Computed values

NbPdTe2 (P21/c) by hybrid DFT (HSE06) -> calculated band gap with spin-orbit coupling 0.00 eV
La4AgTe3 (P2/c) by r²SCAN+rVV10 -> calculated band gap with spin-orbit coupling 0.00 eV